DFT results

PBEsol predicts that Pt3Ag2 in P-3m1 has an energy of formation of -0.01 eV per atom. HSE06 gives ordered Ge0.8Si0.2 in C2/m (remark: doubtful: it includes the strain energy of another functional's geometry) an energy of formation of 0.01 eV per atom. r²SCAN gives NiAgGaAl in F-43m an energy of formation of -0.12 eV per atom. HSE06 gives Ba2AlAu in P3m1 (remark: doubtful: it includes the strain energy of another functional's geometry) an energy of formation of -0.32 eV per atom. LDA predicts that Cd3Ga3Bi3SeS2 in Cm has an energy of formation of -0.29 eV per atom. HSE06 gives CaAg2Ge in R-3m an energy of formation of -0.19 eV per atom. PBEsol gives Pd2AgSn in Fm-3m an energy of formation of -0.41 eV per atom. r²SCAN+SOC predicts that CaMg6Y in P-6m2 (remark: doubtful: it includes the strain energy of another functional's geometry) has an energy of formation of -0.06 eV per atom. LDA gives ZnAl3 in P-6m2 an energy of formation of 0.05 eV per atom. r²SCAN predicts that La2LuZr3Ga4 in C222 has an energy of formation of -0.49 eV per atom. optB88-vdW predicts that TaVMoRu in P4mm has an energy of formation of -0.26 eV per atom. TM gives HgZn4Se4Te in Imm2 (remark: doubtful: it includes the strain energy of another functional's geometry) an energy of formation of -0.45 eV per atom.